First-principles data

MVS predicts that BaLi4P2 (R-3m) has an effective mass of electrons of 0.47 m_e. r²SCAN predicts that AlLa2Y (I-4m2) (remark: doubtful: the average over energy may be far from the value at the Fermi level itself, and can even change the other way) has a density of states within about 0.2 eV of the Fermi energy of 1.305 states/eV per atom. r²SCAN+D3(BJ) predicts that RbHS (Cmcm) (-1% biaxial strain in the (001) plane) has an εs of 5.5. r²SCAN gives Sc6N3S2O (C2/m) a mean nearest-neighbour (NN) distance of oxygen for a coordination number of 6 of 2.408 Å and a mean nearest-neighbour (NN) distance of sulfur for a coordination number of 6 of 2.537 Å. HSE06 predicts that MgZn4Se2Te3 (R3m) (-2% uniaxial strain along [1-100]) has a frequency of the lowest Γ-point optical mode (negative values denote imaginary frequencies) of 28.09 cm^-1. AM05 gives InRuBa2O6 (Fm-3m) (+0.5% biaxial strain in the (111) plane) (remark: not the ground state) a max. atomic spin moment ms of 1.823 μB. BEEF-vdW gives ordered Nb2In0.5Al0.5C (P-6m2) an enthalpy of formation of -0.50 eV per atom. TPSS gives Co2IrAl3 (P4/mmm) a magnetization M of 0.08 μB per atom. SevenNet-0 (machine-learned potential) gives ordered Cd0.75Zn0.25Se0.25Te0.75 (R3m) (-0.75% biaxial strain in the (10-10) plane) a frequency of the lowest Γ-point optical mode (negative values denote imaginary frequencies) of 22.96 cm^-1. PBEsol gives TiZrGe (P-62m) an elastic stiffness c33 of 196.3 GPa, an elastic stiffness c44 of 102.9 GPa, a Poisson's ratio (Hill) of 0.251, a longitudinal wave velocity of the polycrystalline aggregate of 6.184 km/s, an aggregate shear-wave velocity VS of 3.565 km/s and an elastic Debye temperature θD of 452.6 K. PET-MAD-S 1.6+D3(BJ) (machine-learned potential) gives SnCdCuAgS4 (I-4) a B0 of 64 GPa. HISS predicts that ordered MgS0.8Te0.2 (I-4m2) (-1% biaxial strain in the (001) plane) has a calculated lowest direct band-gap energy E_dir of 3.162 eV.